Calculated properties

We ran DFT-HSE06 on the (111) double perovskite Ba2MgTeO6 surface (outermost layer a half layer of Mg, subsurface BaO3, from the bulk band edges) and found that its ionization energy is 5.1 eV. We ran DFT-HSE06 on the (103) Sr2Fe2OSe2F2 surface (space group I4/mmm, no. 139) (outermost layer Se, subsurface F, from the bulk band edges) and found that its ionization energy is 5.3 eV. When the (001) Ca3Cu2O4Br2 surface (space group I4/mmm, no. 139) (outermost layer Br, subsurface Ca, from the bulk band edges) is calculated with r2SCAN+rVV10, the ionization energy is 6.0 eV. When the (100) surface of Te3SeO8 (space group P-1) (ending in O over O and Te, from the bulk band edges) is calculated with r2SCAN+rVV10, the ionization energy is 6.6 eV. We ran DFT-r2SCAN on the (10-14) AgRuO3 surface (space group R-3, no. 148) (outermost layer O, subsurface O and RuO, from the bulk band edges) and found that its ionization energy is 5.8 eV. When the (001) surface of Lu2TiO5 (space group Pnma) (ending in LuO over O, from the bulk band edges) is calculated with DFT-HSE06, the ionization energy is 6.5 eV. We ran r2SCAN+rVV10 on the (131) surface of Ca6Te5Se (space group C2/m) (ending in Ca6Te5Se over Ca6Te5Se, from the bulk band edges) and found that its ionization energy is 4.8 eV. We ran DFT-r2SCAN on the (10-1) Cu2(PO4)F surface (space group C2/c, no. 15) (outermost layer O, subsurface CuO, from the bulk band edges) and found that its ionization energy is 7.1 eV.